GFN1-xTB (tight binding) predicts that Nb₂WSe₆ (C2/m) has a mean density of states in a window of roughly ±0.4 eV centred on EF of 0.708 states/eV per atom.

LDA gives YbPdTl (P31m) a mean density of states in a window of roughly ±0.4 eV centred on EF of 0.438 states/eV per atom.

HSE06 predicts that Zn_Cu in Ti₅CuSb₂ (C2/c) (substitution level 1/4) has a mean density of states in a window of roughly ±0.4 eV centred on EF of 0.629 states/eV per atom.

r2SCAN+rVV10 predicts that Gaᵢ⁰ in Ni₆ZnGa₈ (R3̄) (30-site supercell) has a mean density of states in a window of roughly ±0.4 eV centred on EF of 0.265 states/eV per atom.

PBEsol gives PbGe2Se3 (Cmcm) a mean density of states in a window of roughly ±0.4 eV centred on EF of 0.225 states/eV per atom and a highest Γ-point phonon frequency of the simulation cell of 166.8 cm⁻¹.

r²SCAN gives a neutral N interstitial in Y3Sc3IrTe2 (P31m) (27-atom cell) a mean density of states in a window of roughly ±0.4 eV centred on EF of 0.753 states/eV per atom.

rev-vdW-DF2 predicts that neutral rhenium on the sulfur site (site 2 of 4) in TaNb₂ReS₈ (Imm2) (24 atoms per supercell) has a mean density of states in a window of roughly ±0.4 eV centred on EF of 0.350 states/eV per atom.

LDA predicts that Au_Rh in Ca₂Rh₃As (R3̄m) (substitution level 1/12) has a mean density of states in a window of roughly ±0.4 eV centred on EF of 0.534 states/eV per atom.

PBEsol predicts that Cᵢ⁰ in Ca₂Pt₄NiGe₃ (P4̄m2) (30-site supercell) has a mean density of states in a window of roughly ±0.4 eV centred on EF of 0.541 states/eV per atom.

HISS gives Ta₈V (I4/mmm) a mean density of states in a window of roughly ±0.4 eV centred on EF of 1.116 states/eV per atom.

HSE06 predicts that Ta_Ti in Ti₂RuAu (P4/mmm) (substitution level 1/16) has a mean density of states in a window of roughly ±0.4 eV centred on EF of 0.542 states/eV per atom.

LDA predicts that a neutral H interstitial in Sr2Ir3CuGa4 (P-4m2) (30-atom cell) has a mean density of states in a window of roughly ±0.4 eV centred on EF of 0.455 states/eV per atom.

PBEsol gives Heᵢ⁰ in LaAgCuZn₃ (P6̄m2) (36-site supercell) a mean density of states in a window of roughly ±0.4 eV centred on EF of 0.448 states/eV per atom.

HSE06 gives Sr₂Cu₃S₅ (Immm) a mean density of states in a window of roughly ±0.4 eV centred on EF of 0.229 states/eV per atom.

HSE06 gives P_Sc⁰ (15-fold site) in Sc₂Ni₁₂P₇ (P6̄) (42-site supercell) a mean density of states in a window of roughly ±0.4 eV centred on EF of 0.343 states/eV per atom.

PBEsol gives Ni_Pt⁰ in La₃Pt₂NiIn₃ (P31m) (27-site supercell) a mean density of states in a window of roughly ±0.4 eV centred on EF of 0.680 states/eV per atom.

PBEsol gives Va_Rh⁰ (14-fold site) in Rh₃Ga₄ (R3̄m) (28-site supercell) a mean density of states in a window of roughly ±0.4 eV centred on EF of 0.445 states/eV per atom.

HSE06 predicts that Va_Ti⁰ (next to 2 In and 10 Ti) in Ti₅In (P6̄2m) (36-site supercell) has a mean density of states in a window of roughly ±0.4 eV centred on EF of 0.571 states/eV per atom.

r²SCAN predicts that a neutral Zr vacancy in ZrCoNiZn (F-43m) (32-atom cell) has a mean density of states in a window of roughly ±0.4 eV centred on EF of 0.694 states/eV per atom.

HSE06 predicts that Pb_Sb in Pt₅SnSb (P4/mmm) (substitution level 1/4) has a mean density of states in a window of roughly ±0.4 eV centred on EF of 0.272 states/eV per atom.

PBEsol gives ZrTiGeSi₃ (C222₁) a mean density of states in a window of roughly ±0.4 eV centred on EF of 0.375 states/eV per atom.

PBEsol gives Ca4Pd2N (I4/mmm) a mean density of states in a window of roughly ±0.4 eV centred on EF of 0.432 states/eV per atom.

TASK predicts that Cu_Fe (next to 8 Fe) in D03 Fe₃Ge (dopant: Cu, 16.7%) has a mean density of states in a window of roughly ±0.4 eV centred on EF of 0.652 states/eV per atom, a spin polarization near the Fermi level of -56.81 %, a total magnetization of the cell of 12.74 Bohr magnetons and a max. atomic spin moment ms of 2.750 Bohr magnetons.

LDA predicts that Sn_Al in In₃AlAsSb₃ (P3m1) (substitution level 1/4) has a mean density of states in a window of roughly ±0.4 eV centred on EF of 0.111 states/eV per atom.

LDA gives TiAl2 (I41/amd) a mean density of states in a window of roughly ±0.4 eV centred on EF of 0.455 states/eV per atom.

N12 gives Sc5Ga2Sn (Fmmm) a mean density of states in a window of roughly ±0.4 eV centred on EF of 1.164 states/eV per atom.

AM05 predicts that TaTiSi (P4/mbm) has a mean density of states in a window of roughly ±0.4 eV centred on EF of 0.614 states/eV per atom.

rev-vdW-DF2 gives Va_Se⁰ (site 2 of 3) in Ta₂Se₃Te (P6̄m2) (36-site supercell) a mean density of states in a window of roughly ±0.4 eV centred on EF of 0.689 states/eV per atom.

HSE06 predicts that Ru₃PtZn (C2/c) has a mean density of states in a window of roughly ±0.4 eV centred on EF of 0.642 states/eV per atom.

r²SCAN gives TiAlCoCu₂ (Cmcm) a mean density of states in a window of roughly ±0.4 eV centred on EF of 0.273 states/eV per atom, a spin polarization near the Fermi level of 44.49 %, a max. atomic spin moment ms of 1.212 Bohr magnetons and a formation energy referenced to the I4/mmm phases of Ti₂CoCu₂ and Al₂CoCu₂ of -137.4 meV per atom.

HSE12s gives a neutral Ge vacancy (site 2 of 3) in La2NiAu3Ge4 (P-4m2) (30-atom cell) a mean density of states in a window of roughly ±0.4 eV centred on EF of 0.393 states/eV per atom.

HSE06 predicts that Mg₅Y (R32) has a mean density of states in a window of roughly ±0.4 eV centred on EF of 0.497 states/eV per atom.